DFT results

We ran PET-MAD-S 1.6 (machine-learned potential) on ZnBeSi₂As₄ (#82) and found that its formation energy is -0.3 eV/atom.
When Ca₃MgF₈ (#71) is calculated with DFT (r2SCAN), the formation energy is -4.1 eV/atom.
When ordered Al₀.₇₅Ga₀.₂₅P₀.₂₅As₀.₂₅Sb₀.₅ (#38) is calculated with PBEsol+D3(BJ)-ATM, the formation energy is -0.2 eV/atom.
We ran r2SCAN+D3(BJ) on Cs₂Rb₂AuIBr₂ (#65) and found that its formation energy is -1.6 eV/atom.
We ran PET-OMAD-S (machine-learned potential) on Cd₂NH (#166) and found that its formation energy is 0.5 eV/atom.
We ran DFT-PBEsol on CsSrF₃ (#167) and found that its formation energy is -3.4 eV/atom.
We ran rev-vdW-DF2 on BaPdInAl (#160) and found that its formation energy is -0.5 eV/atom.
We ran DFT-PBEsol on Rb2Mg2AsSb (P4mm) and found that its formation energy is -0.6 eV/atom.
We ran DFT-PBEsol on SrLaRu₂Ge₂ (#99) and found that its formation energy is -0.6 eV/atom.
We ran PET-OMat-S (machine-learned potential) on Rb₂Mg₂AsBi (#99) and found that its formation energy is -0.5 eV/atom.
When Hf₂PtPd (#38) is calculated with r2SCAN+SOC, the formation energy is -1.0 eV/atom.
When In₂Ga₃P₃TeSe₂ (#25) is calculated with SCAN (remark: doubtful: it includes the strain energy of another functional's geometry), the formation energy is -0.5 eV/atom.